The strontium–carbon complex (Sr_Hf–C_O) in monoclinic hafnium(IV) oxide (P21/c) (charge -1, spin 1/2, on the O site with 3 Hf at a mean 2.08 Å, about C1 symmetry, nucleus: O with 3 Hf at 2.04 to 2.15 Å, 2.71 Å from the atom with the most spin) was studied in DD-PBE0 on HSE06 geometries, where its isotropic ¹⁷O hyperfine constant A_iso equals -10.2 MHz, its anisotropic ¹⁷O hyperfine coupling constant b (A∥ = a + 2b) equals -4.37 MHz and its Voronoi atomic spin population ρ equals 0.034 electrons.

Within PBEsol on HSE06 geometries, Al on Ge's site next to Ga on Ge's site in rutile GeO2 (P42/mnm) (charge 0, spin 1, about Cs symmetry, nucleus: O with 3 Ge at 1.89 to 1.90 Å, 4.91 Å from the atom with the most spin, mean of 2 alike) (remark: not a gapped ground state in this method) is found to have an isotropic ¹⁷O hyperfine constant A_iso of -1.10 MHz, an anisotropic ¹⁷O hyperfine coupling constant b (A∥ = a + 2b) of -3.23 MHz, an e²qQ/h for ¹⁷O of 7.06 MHz and a Voronoi atomic spin population ρ of 0.041 electrons.

The zirconium–magnesium complex (Zr_Al–Mg_Al) in α-aluminum(III) oxide (R-3c) (charge -1, spin 1/2, about C1 symmetry, nucleus: O with 3 Al at 1.82 to 1.94 Å and 1 Zr at 2.09 Å, 2.09 Å from the atom with the most spin) was studied in PBEsol on HSE06 geometries, where its isotropic ¹⁷O hyperfine constant A_iso equals 3.01 MHz, its anisotropic ¹⁷O hyperfine coupling constant b (A∥ = a + 2b) equals -5.31 MHz, its e²qQ/h for ¹⁷O equals -2.61 MHz and its Voronoi atomic spin population ρ equals 0.066 electrons.

Within PBEsol on HSE06 geometries, N on O's site next to interstitial Ga in β-Ga2O3 (C2/m) (charge +1, spin 1/2, on the O site with 3 Ga at a mean 1.87 Å, about Cs symmetry, nucleus: O with 3 Ga at 1.81 to 1.94 Å, 4.41 Å from the atom with the most spin, mean of 4 alike) (remark: this charge is never the stable one) is found to have an isotropic ¹⁷O hyperfine constant A_iso of -9.31 MHz, an anisotropic ¹⁷O hyperfine coupling constant b (A∥ = a + 2b) of -0.36 MHz, an e²qQ/h for ¹⁷O of 5.22 MHz and a Voronoi atomic spin population ρ of 0.004 electrons.